Formula & System & Functional & Remark & Electronic energy change of the reaction, ΔE [eV] & Reaction Gibbs energy at 200 °C with all gaseous species at partial pressures of 1 bar [eV] & Reaction Gibbs energy at 300 °C with all gaseous species at partial pressures of 1 bar [eV] & Reaction Gibbs energy at 400 °C with all gaseous species at partial pressures of 1 bar [eV] \\
\hline
the reaction 9 Cu(P(CH3)3)Cp(g) + 13 [Al(CH3)2Cl]2(g) → Cu9Al4(s) + 9 AlCp(g) + 13 Al(CH3)Cl2(g) + 9 P(CH3)3(g) + 39 CH3(g) & - & r2SCAN+rVV10//rev-vdW-DF2 & this method missed its lab check, putting depositions too far uphill & 87.22 & 49.09 & 42.20 & 35.43 \\
conversion of Rh(CH$_2$CHCH$_2$)(CO)$_2$(g) + 4 O$_2$(g) into elemental Rh(s) + 5 CO$_2$(g) + 5/2 H$_2$(g) & - & optB88-vdW//rev-vdW-DF2 & this method missed its lab check, putting depositions too far uphill & -17.16 & -18.48 & -18.69 & -18.92 \\
deposition of TiSi$_2$(s) from TiF$_4$(g) and 4 SiH$_3$N(CH$_3$)$_2$(g), releasing 4 CH$_3$NCH$_2$(g), 2 SiF$_2$(g) and 8 H$_2$(g) & - & rev-vdW-DF2 & this method missed its lab check, putting depositions too far uphill & 7.37 & 0.93 & -0.20 & -1.34 \\
Mo(s) growth from the gas-phase reactants MoCl$_4$ + 2 H$_2$ with 4 HCl as the gaseous by-product & - & rev-vdW-DF2 & this method missed its lab check, putting depositions too far uphill & 0.47 & -0.11 & -0.23 & -0.35 \\
reaction Rh(CH2CHCH2)3(g) + 1/2 [Al(N(CH3)2)3]2(g) → RhAl(s) + 3 CH3CHCH2(g) + 3 HCN(g) + 3 CH4(g) & - & RPBE//rev-vdW-DF2 & this method missed its lab check, putting depositions too far uphill & -0.94 & -7.33 & -8.54 & -9.73 \\
reaction Ru(CH2CHCH2)2(cod)(g) + 3 CH3CH(CH3)OH(g) → Ru(s) + 3 CH3C(CH3)O(g) + 14/3 CH3CHCH2(g) & cod: 1,5-cyclooctadiene & r2SCAN+rVV10//rev-vdW-DF2 & this method missed its lab check, putting depositions too far uphill & 1.11 & -3.22 & -4.03 & -4.84 \\
reaction 3 Rh(acac)(CO)2(g) + 8 SiH3Cl(g) → Rh3Si4(s) + 3 CH3CCH(g) + 4 SiCl2(g) + 3 CH2CO(g) + 6 CO(g) + 21/2 H2(g) + 3 H2O(g) & acac: acetylacetonate & optB88-vdW//rev-vdW-DF2 & this method missed its lab check, putting depositions too far uphill & 13.65 & -0.01 & -2.58 & -5.14 \\
WCl$_6$(g) + 5 SiH$_4$(g) → WSi$_2$(s) + 3 SiCl$_2$(g) + 10 H$_2$(g) & - & optB88-vdW//rev-vdW-DF2 & this method missed its lab check, putting depositions too far uphill & 0.00 & -4.60 & -5.47 & -6.35 \\
reaction 3 MoH2Cp2(g) + 2 Si2Cl6(g) → Mo3Si(s) + 3 SiCl4(g) + 6 CpH(g) & - & optB88-vdW//rev-vdW-DF2 & this method missed its lab check, putting depositions too far uphill & -0.64 & -3.55 & -4.18 & -4.79 \\
reaction 1/2 IrAl(s) + Al(CH3CH(CH2)CH3)3(g) → 1/2 IrAl3(s) + 21/4 C(s) + 27/4 CH4(g) & - & optB88-vdW//rev-vdW-DF2 & this method missed its lab check, putting depositions too far uphill & -2.94 & -6.82 & -7.54 & -8.23 \\
reaction Pt(acac)2(g) + 2 SiH3Cl(g) → PtSi(s) + 2 CH3C(O)CHCCH2(g) + SiCl2(g) + 2 H2(g) + 2 H2O(g) & acac: acetylacetonate & optB88-vdW//rev-vdW-DF2 & this method missed its lab check, putting depositions too far uphill & 2.35 & -0.98 & -1.62 & -2.26 \\
reaction Ir(C2H4)2Cp(g) + 4 AlH(CH3)2(g) → IrAl(s) + AlCp(g) + 2 Al(CH3)3(g) + 2 C2H4(g) + H2(g) + 2 CH4(g) & - & rev-vdW-DF2 & this method missed its lab check, putting depositions too far uphill & -4.36 & -5.69 & -6.00 & -6.29 \\
reaction Ir(C2H4)2(acac)(g) + 1/6 Zn(C2H5)2(g) → Ir(s) + 1/6 Zn(g) + 2 C2H4(g) + 11/6 C2H2(g) + 2 CO(g) + 5/2 H2(g) & acac: acetylacetonate & optB88-vdW//rev-vdW-DF2 & this method missed its lab check, putting depositions too far uphill & 7.33 & 1.25 & 0.18 & -0.90 \\
reaction Al(CH3CH(CH2)CH3)3(g) + Ru(EtCp)2(g) → RuAl(s) + 2 cyclo[C(CHCH3)CHCHCHCH](g) + 3/2 CH3CH(CH3)CH3(g) + 3/2 CH3C(CH2)CH3(g) + H2(g) & - & optB88-vdW//rev-vdW-DF2 & this method missed its lab check, putting depositions too far uphill & 1.20 & -2.23 & -2.86 & -3.49 \\
reaction [RuCl2(CO)3]2(g) + 8 SiHCl3(g) → Ru2Si3(s) + 5 SiCl4(g) + 6 CO(g) + 8 HCl(g) & - & optB88-vdW//rev-vdW-DF2 & this method missed its lab check, putting depositions too far uphill & 7.10 & 0.40 & -0.88 & -2.15 \\
reaction CoCp(CO)2(g) + 4 SiH2I2(g) → CoSi2(s) + CpH(g) + 2 SiI4(g) + 2 CO(g) + 7/2 H2(g) & - & rev-vdW-DF2 & this method missed its lab check, putting depositions too far uphill & -0.03 & -1.87 & -2.22 & -2.57 \\
reaction 11/4 IrSi(s) + IrF6(g) → 5/4 Ir3Si(s) + 3/2 SiF4(g) & - & RPBE//rev-vdW-DF2 & this method missed its lab check, putting depositions too far uphill & -11.08 & -11.34 & -11.39 & -11.45 \\
reaction 5 Al(N(CH3)2)3(g) + TiCpCl3(g) → TiAl2(s) + 3 AlCl(g) + 15 CH3NCH2(g) + 5/2 C2H2(g) + 15/2 H2(g) & - & rev-vdW-DF2 & this method missed its lab check, putting depositions too far uphill & 31.70 & 12.62 & 9.28 & 5.91 \\
reaction CoCp(CO)2(g) + 16/7 Al(CH3)3(g) → CoAl(s) + 9/7 Al(CH3)2Cp(g) + 2 CO(g) + 20/7 CH4(g) & - & rev-vdW-DF2 & this method missed its lab check, putting depositions too far uphill & -0.99 & -2.35 & -2.62 & -2.89 \\
reaction Cu(hfac)(vtms)(g) + 3/2 [AlI3]2(g) + 7/2 H2(g) → CuAl2(s) + Al(hfac)I2(g) + vtms(g) + 7 HI(g) & hfac: hexafluoroacetylacetonate, vtms: vinyltrimethylsilane, SiC5H12 & r2SCAN+rVV10//rev-vdW-DF2 & this method missed its lab check, putting depositions too far uphill & 5.86 & 3.38 & 2.91 & 2.46 \\
MoO$_2$Cl$_2$(g) + 2 Si$_2$Cl$_6$(g) + 5 H$_2$(g) → MoSi$_2$(s) + 2 SiCl$_3$OH(g) + 8 HCl(g) & - & rev-vdW-DF2 & this method missed its lab check, putting depositions too far uphill & 1.62 & 0.25 & -0.07 & -0.39 \\
the reaction PtSi(s) + Pt(CH3)3Cp(g) → Pt2Si(s) + 9/2 C(s) + 7/2 CH4(g) & - & rev-vdW-DF2 & this method missed its lab check, putting depositions too far uphill & -5.64 & -6.93 & -7.18 & -7.41 \\
the reaction 9/4 MoSi2(s) + Mo(PF3)6(g) → 11/4 MoP2(s) + 1/2 MoP(s) + 9/2 SiF4(g) & - & RPBE//rev-vdW-DF2 & this method missed its lab check, putting depositions too far uphill & -13.53 & -15.99 & -16.45 & -16.91 \\
reaction Al3Sc(s) + AlCl3(g) → ScCl3(s) + 4 Al(s) & - & RPBE//rev-vdW-DF2 & this method missed its lab check, putting depositions too far uphill & -0.90 & -0.07 & 0.09 & 0.24 \\
reaction Ti(N(CH3)2)3Cp(g) + 2 [AlCl3]2(g) + 13/2 H2(g) → Al3Ti(s) + AlHCl2(g) + 3 CH3NCH2(g) + 5/2 C2H4(g) + 10 HCl(g) & - & rev-vdW-DF2 & this method missed its lab check, putting depositions too far uphill & 17.10 & 11.30 & 10.15 & 9.02 \\
reaction Nb(N(CH3)2)5(g) + 2 SiH4(g) → NbSi2(s) + 5 HCN(g) + 13/2 H2(g) + 5 CH4(g) & - & RPBE//rev-vdW-DF2 & this method missed its lab check, putting depositions too far uphill & 2.55 & -7.78 & -9.64 & -11.50 \\
reaction Ni(acac)2(g) + 3 H2(g) + 2 SiH4(g) → NiSi2(s) + 5 C2H4(g) + 4 H2O(g) & acac: acetylacetonate & optB88-vdW//rev-vdW-DF2 & this method missed its lab check, putting depositions too far uphill & -0.32 & -2.27 & -2.83 & -3.36 \\
the reaction Sc(MeCp)3(g) + 9/4 [AlH(CH3)2]2(g) → Al3Sc(s) + 3/2 Al(CH3)3(g) + 3 cyclo[C(CH2)CHCHCHCH](g) + 3/2 H2(g) + 9/2 CH4(g) & - & RPBE//rev-vdW-DF2 & this method missed its lab check, putting depositions too far uphill & 2.37 & -2.32 & -3.24 & -4.14 \\
the reaction 3 Ir(CH2CHCH2)3(g) + 5/2 Si2H6(g) → Ir3Si5(s) + 9 CH3CHCH2(g) + 3 H2(g) & - & RPBE//rev-vdW-DF2 & this method missed its lab check, putting depositions too far uphill & -13.05 & -17.50 & -18.49 & -19.47 \\
the reaction 5 Ni(acac)2(g) + 13 Al(C2H5)3(g) → Ni5Al3(s) + 10 Al(C2H5)2(acac)(g) + 19 C2H4(g) + 19/2 H2(g) & acac: acetylacetonate & rev-vdW-DF2 & this method missed its lab check, putting depositions too far uphill & -10.47 & -24.82 & -27.30 & -29.75 \\
reaction 1/2 IrSi(s) + Ir(EtCp)(cod)(g) → 1/2 Ir3Si(s) + 39/4 C(s) + 21/4 CH4(g) & cod: 1,5-cyclooctadiene & RPBE//rev-vdW-DF2 & this method missed its lab check, putting depositions too far uphill & -5.26 & -8.31 & -8.88 & -9.42 \\
reaction 2 Ni(tmeda)Cl2(g) + 7 Al(CH3)3(g) → Ni2Al3(s) + 4 Al(CH3)2Cl(g) + 2 tmeda(g) + 13 CH3(g) & tmeda: tetramethylethylenediamine & optB88-vdW//rev-vdW-DF2 & this method missed its lab check, putting depositions too far uphill & 16.74 & 8.68 & 7.27 & 5.87 \\